Simulation summary

LAK ΔSCF on r2SCAN geometries predicts that an O atom (neighbours Zn at 1.91 Å (which has 5 O), Zn at 1.92 Å (4 O), In at 2.24 Å (4 O); 3.1 Å from the defect) at an O vacancy (charge 0; the missing O was bonded to 3 In; nearest metals In at 1.3 Å, In at 1.7 Å, In at 3.4 Å, Zn at 3.5 Å and In at 3.5 Å) in amorphous In-Zn oxide (In:Zn = 2:1) (remark: not checked against measurements; a learned potential made the glass; the structure isn't a minimum in HSE06; it may ionize in a larger cell; includes a lasting rearrangement of the glass) has a core-level O 1s binding-energy shift (relative to its element's mean in the defect-free film) of -0.95 eV.

ωB97M-V//ωB97X-D3(BJ) gives the gas-phase dissociative ionization e⁻ + MgCp2(OH2) → MgCp2 + H2O⁺ + 2 e⁻ (remark: not checked against measurements) a thermochemical threshold energy at 0 K of 12.73 eV.

r2SCAN on HSE06 geometries predicts that Cr on Ti's site in tetragonal SrTiO3 (space group I4/mcm) (charge 0, spin 1, about C1 symmetry, nucleus: O with 1 Ti at 1.89 Å, 1 Cr at 1.97 Å and 2 Sr at 2.69 to 2.70 Å, 1.97 Å from the atom with the most spin) (remark: some of the distortion may be the host's own) has a quadrupole coupling eQVzz/h of ¹⁷O of -2.53 MHz and a net spin on the atom (in its Voronoi cell) of 0.032 electrons.

r2SCAN+rVV10 gives a short-circuited W(110)/HfO$_2$(001)/W(110) capacitor with a polar Pca2_1 film (8 cation planes thick, bcc W strained to fit the film, abrupt single-domain model, polarization counted from cubic fluorite, with 1/2 O removed for each outermost cation at its top interface, polarized away from the top interface, planes counted from the interface that the polarization points away from) (remark: not checked against measurements) a mean cation Bader charge in cation plane 7 of 2.65 e and a mean cation Bader charge in cation plane 8 of 2.28 e.

r2SCAN on r2SCAN+rVV10 geometries predicts that a Cl atom (bonded to Sn; accepting an H bond from O; one of 3 alike) of intact adsorbed SnCl4 on OH-terminated amorphous HfO$_2$ (6.7 OH nm⁻²) (adsorption density 0.84 nm⁻²) (remark: one small patch, and a learned potential made the glass) has a Bader charge of Cl (ground state) of -0.61 e, a Bader charge of Cl (with the core hole, counting its charge) of 0.07 e, an adsorbate's gain of Bader electrons with the core hole (which overstates the charge transfer) of 0.15 and a range of the initial-state Cl 2p3/2 shifts over the like atoms (highest less lowest) of 0.16 eV.

rev-vdW-DF2 predicts that HI adsorbed on (111)-oriented rhodium after prior adsorption of 1.9 C₅H₅ groups per nm² (periodic surface cell of 1.57 square nanometres) (remark: this method missed its lab check on clean surfaces) has an adsorption energy (negative if bound) of -0.63 eV.

PBE0-D3(BJ)/SMD//B3LYP-D4 with no outer waters gives the H⁺-coupled one-electron reduction of aqueous [TiF(OH)(H$_2$O)$_4$]²⁺ to [TiF(H$_2$O)$_5$]²⁺ (remark: the same calculation in ωB97M-V/SMD missed its lab check; the method's mean absolute error on like measurements is 0.38 V) a standard reduction potential vs SHE of 0.57 V.

PBEsol on r2SCAN geometries predicts that dissolved Ag in ZrB2 (space group P6/mmm) (rich limits set by the pure elements or spontaneous vacancies, ignoring other compounds) (remark: the same calculation in r2SCAN missed its lab check; may not be converged with the cell's size; this route is in doubt) has an equilibrium activation energy of diffusion by Zr vacancies, from its most stable site (Zr-rich) of 12.58 eV and an equilibrium activation energy of diffusion by Zr vacancies, from its most stable site (B-rich) of 7.23 eV.

RPBE//rev-vdW-DF2 gives the MoO$_2$Br$_2$* + Si* → MoO$_2$Br* + SiBr* step on Mo/Si-terminated MoSi$_2$(110) (tetragonal phase) an activation barrier from the separately adsorbed reactants of 0.86 eV.

r2SCAN predicts that an In atom (bonded to 6 O; 3.68 Å from the defect) at an O vacancy holding one H (charge +1; as H on metal; the missing O was bonded to 2 In and 1 Ga; nearest metals In at 2.0 Å, Ga at 2.0 Å, In at 2.1 Å, Ga at 3.2 Å and Zn at 3.6 Å) in amorphous indium gallium zinc oxide with an atomic ratio of In:Ga:Zn = 2:1:2 (remark: such values missed their lab check, which had only other elements; a learned potential made the glass; includes a lasting rearrangement of the glass) has a quadrupole coupling C_Q of ¹¹⁵In of -298 MHz and a field-gradient asymmetry η of 0.57.

r2SCAN predicts that polar o-HfO$_2$ with 6.25% of the cations replaced by Nd and 1.56% of the O sites left vacant as compensation ((111) film, -2% biaxial strain, one Hf$_{30}$Nd$_2$O$_{63}$ SQS, lowest-barrier unconstrained switching path found, 32 f.u.) (remark: not checked against measurements) has a switching barrier of 33.1 meV per formula unit.

ωB97X-D3(BJ) predicts that the transition state of the gas-phase ligand exchange Ti(N(CH3)2)2Cl2 + Si2H6 → TiH(N(CH3)2)Cl2 + CH3N(CH3)SiH2SiH3 (via the spin-singlet route) has a Si-N distance (forming bond) of 2.16 Å and a Si-N Mayer bond order (forming bond) of 0.40.

r2SCAN predicts that the V_Ti–I complex in TiSi$_2$ (space group Cmcm) (I adjacent to 10 Si and 3 Ti, one Si_Ti antisite formed by Si vacating its own site, E$_f$(vacancy) included, I source: HI (releasing H$_2$), reference state for removed Ti: pure element) (remark: not checked against measurements) has a solution energy (without zero-point energy) of 8.57 eV and a solution energy (with zero-point energy) of 8.59 eV.

HSE06 gives gallium on a lattice site paired with tellurium on a lattice site in Si-I (ground-state configuration in each charge state) a change in formation energy at a hydrostatic volume change of -1.5% (charge 0) of 132 meV, a change in formation energy at a hydrostatic volume change of +1.5% (charge 0) of -131 meV, a change in formation energy at -1% strain under uniaxial stress along [110] in the most favourable orientation (charge 0) of 32 meV and a change in formation energy at +1% strain under uniaxial stress along [110] in the most favourable orientation (charge 0) of -84 meV.

r2SCAN ΔSCF on r2SCAN+rVV10 geometries gives an N atom (bonded to 2 C and Hf) of intact adsorbed Hf(NEtMe)4 on bare β-Si3N4(0001) (coverage 0.67 per nm²) (remark: its lab check passed, but had no case like this; the surface is metastable, as it has a lower form; partly dissociated, with a bond stretched by over 18%) a core-level N 1s binding energy (from the vacuum level of the adsorbate-free surface, calibrated to one measured line) of 403.27 eV, a core-level N 1s binding-energy shift (relative to the substrate's own line) of 0.63 eV, an initial-state part of the N 1s shift (relative to the substrate's own line) of 0.57 eV and a final-state (screening) part of the N 1s shift (relative to the substrate's own line) of 0.06 eV.

HSE06 gives cobalt substituting for germanium in rutile GeO$_2$ (space group P4$_2$/mnm) (charge -2, spin 3/2, about D2h symmetry, nucleus: Ge with 6 O at 1.81 to 1.96 Å, 3.4 Å from the atom with the most spin, mean of 4 alike) (remark: the isotropic part lacks core polarization) a principal ⁷³Ge hyperfine value (smallest in size) of -0.80 MHz, a principal ⁷³Ge hyperfine value (middle in size) of -0.89 MHz and a principal ⁷³Ge hyperfine value (largest in size) of -1.07 MHz.

r2SCAN predicts that the oxygen vacancy (V_O) close to the interface of indium-terminated InP(001) with HfO$_2$ (0.3 Å into the amorphous HfO2 from interface 1, the upper cation-terminated (001) face of InP against HfO2, total charge 0, reaction: the O vacancy + H2 → 2 H on its cations) (remark: one path at one site in one model; HSE06 and r2SCAN have different tops; only H's modes are counted; not checked against measurements) has a zero-point correction to the forward barrier (with hydrogen) of -0.086 eV, a zero-point correction to the forward barrier (with deuterium) of -0.061 eV, a zero-point correction to the reverse barrier (with hydrogen) of -0.073 eV, a zero-point correction to the reverse barrier (with deuterium) of -0.051 eV, a zero-point correction to the reaction energy (with hydrogen) of -0.013 eV and a zero-point correction to the reaction energy (with deuterium) of -0.009 eV.

r2SCAN+rVV10 gives the band of the O-H stretch of weakly hydrogen-bonded OH bonded to Si (the higher in wavenumber of 2 such; 2 modes per cell) at the reacting site before the step O-H* + SiMe3(NMe2) → O-SiMe3* + HNMe2 on α-cristobalite SiO$_2$(101) surface with 4.9 single silanol groups per nm² (slab model with a cell area of 1.6 nm²) (remark: not checked against measurements) an infrared intensity (per cell, field normal to the surface) of 7.8 km/mol.

r2SCAN gives Ge+Sn co-substituted ZrO$_2$ with the tetragonal P42/nmc structure (cation-site fractions: 3.12% Ge, 3.12% Sn) (stress-free, Zr$_{30}$GeSnO$_{64}$ SQS supercell, one configuration) (remark: not checked against measurements) a mean optical permittivity of 5.02.

PBEsol ΔSCF on r2SCAN+rVV10 geometries predicts that an O atom (bonded to H and C, and to Al of the surface; donating an H bond to O) of intact adsorbed MeOH on clean α-Al$_2$O$_3$(1$\bar{1}$02) (adsorption density 0.82 nm⁻²) has a core-level O 1s binding energy (from the vacuum level of the adsorbate-free surface, calibrated to one measured line) of 538.71 eV and a core-level O 1s binding-energy shift (relative to the substrate's own line) of 2.58 eV.

r2SCAN gives interstitial H near the interface of monoclinic ZrO2(001) on amorphous SiO2 (0.4 Å into the amorphous SiO2 from interface 1, bonded to 1 O at charge +1, bonded to 2 Zr at charge -1, Fermi level at the VBM of monoclinic ZrO2, against H2 molecules) (remark: one site in one model; the H stays a proton, with its electrons on the stack's own atoms; not checked against measurements) a formation energy (charge 0) of 1.25 eV.

r2SCAN predicts that chromium on a lattice site in Re (space group P6$_3$/mmc) has a Bader charge of Cr of 0.75 e, a magnetic moment of Cr of 2.17 μB, a relaxation volume of -1.5 Å³ and a shortest Cr-Re distance of 2.73 Å.

r2SCAN-D4/SMD//B3LYP-D4 with 12 explicit outer waters predicts that [Cr(H$_2$O)$_6$]³⁺ + C$_{10}$H$_{12}$N$_2$O$_8$⁴⁻ ⇌ [Cr(C$_{10}$H$_{12}$N$_2$O$_8$)]⁻ + 6 H$_2$O (aq) (ligand, in any protonation state: ethylenediaminetetraacetate) (remark: the same calculation in ωB97M-V/SMD missed its lab check; the method's mean absolute error on like measurements is 2.9 log units) has a log10 of the binding constant at 25 °C of 38.6.

HSE06 on r2SCAN geometries gives a metal with a share of the trapped electrons at interstitial H (charge -1; with two electrons trapped on metals) in InGaZnO$_4$ in a low-density amorphous state at 4.75 g/cm³ (remark: such values missed their lab check; a learned potential made the glass; some sites may ionize in a larger cell; some sites aren't minima in HSE06; some sites include a lasting rearrangement of the glass; most sites are probably less stable than at charge +1) a size of the quadrupole coupling C_Q of ⁶⁷Zn (mean over 8 sites where that is Zn) of 28.7 MHz, a size of the quadrupole coupling C_Q of ⁶⁷Zn (lowest of 8 sites where that is Zn) of 17.4 MHz, a size of the quadrupole coupling C_Q of ⁶⁷Zn (highest of 8 sites where that is Zn) of 43.1 MHz and a scatter (1σ) of the size of the quadrupole coupling C_Q of ⁶⁷Zn (over 8 sites where that is Zn) of 9.2 MHz.

ωB97X-D3(BJ) gives the transition state of the gas-phase oxidative addition Rh(Me-amd)(CO)2 + Si2H6 → Rh(Me-amd)(SiH3)2(CO)2 (singlet path; Me-amd: N,N'-dimethylacetamidinate) a magnitude of the imaginary frequency of 199 cm-1 and a total Hirshfeld charge on the first reactant's atoms of 0.17 e.

rev-vdW-DF2 gives Mo(C$_6$H$_6$)(CO)$_3$* → Mo(C$_6$H$_6$)(CO)$_2$* + CO* on NH-precovered Mo(110) (9.1 NH/nm²) (periodic surface cell of 1.75 square nanometres) (remark: this method missed its lab check on clean surfaces' barriers; the barrier may be too high, as the path starts above the reactants' lowest state; counts from the reactant's rearranged layer; the top may be too high, as its layer is in a higher form than the reactant's) an energy of the transition state relative to the gas-phase reactant of -2.59 eV and an energy of the transition state less that on the clean surface, both relative to the gas of 2.25 eV.

r2SCAN on HSE06 geometries gives boron substituting for silicon paired with an oxygen vacancy in hafnon (HfSiO$_4$) (charge +2, spin 1/2, about Cs symmetry, nucleus: B with 3 O at 1.34 to 1.41 Å, part of the defect, 1.41 Å from the atom with the most spin) (remark: in a test radical the isotropic part was over 25% off the all-electron value) an isotropic ¹¹B hyperfine coupling a of -26.1 MHz and an axial ¹¹B hyperfine coupling b (A∥ = a + 2b) of 3.65 MHz.

DLPNO-CCSD(T)/CBS//B3LYP-D4 plus ωB97M-V/SMD solvation gives the aqueous reaction between the NH$_2$O⁻ anion and Si(SiH$_3$)$_2$(OH)-H (a cluster analogue of silicon) that breaks the Si–H bond (microsolvated by 3 extra waters, 1 mol/L etchant, associative route) (remark: this method missed its lab check) a Gibbs energy barrier at 25 °C (largest rise from the reactants or any minimum reached first) of 65.9 kJ/mol and a log10 of the Eyring rate per bond in s⁻¹ (25 °C, 1 mol/L of etchant) of 1.2.

PBE0-D3(BJ)/SMD//B3LYP-D4 with no outer waters predicts that the reaction [Ru(OH)$_4$(H$_2$O)$_2$] + C$_6$H$_8$O$_7$ ⇌ [Ru(C$_6$H$_5$O$_7$)(OH)(H$_2$O)$_2$] + 3 H$_2$O in aqueous solution (ligand, in any protonation state: citrate) (remark: not checked against measurements, and ωB97M-V/SMD's mean absolute error on binding constants is 9.3 log units) has a log10 of the equilibrium constant at 25 °C of 16.7.

r2SCAN gives Mg/Si co-substituted GaN in the layered hexagonal phase, kept flat, with cation-site fractions of 8.33% and 8.33%, respectively (in-plane cell vectors of the wurtzite phase's (0001) plane scaled by -2% biaxial strain, one special quasi-random Ga$_{40}$Mg$_4$Si$_4$N$_{48}$ cell) (remark: not checked against measurements) a lattice constant a of 3.113 Å and a lattice constant c of 5.413 Å.

LAK on r2SCAN geometries gives tin-doped cubic BN (space group F-43m), 3.12% B-site substitution, 2.7×10²¹ cm⁻³ (periodic neutral impurities, r2SCAN lattice of the undoped host, spin-orbit coupling neglected) (remark: not checked against measurements) a band velocity relative to the undoped band's (corrected for the array's band folding, at the Fermi surface) of 0.91, a spectral weight kept by the unfolded band (at the Fermi surface) of 87 %, a share of the band on Sn (at the Fermi surface) of 10 % and a share of the band on the replaced atom before doping (at the Fermi surface) of 2.0 %.

r2SCAN+rVV10//rev-vdW-DF2 gives the reaction SiH4* → SiH3* + H* on Si-terminated TaSi2(10-12) precovered with 7.9 Br per nm² (1.53 nm² cell) (remark: the same calculation in rev-vdW-DF2 missed its lab check on clean surfaces' barriers; the layer has a lower arrangement that the search missed; the surface itself rearranges; the layer rearranges into a higher form than its reference, and a lower one may exist; may include a further rebuilding of the surface; getting through the layer probably has a higher barrier) an energy of the transition state relative to the gas-phase reactant of 1.02 eV.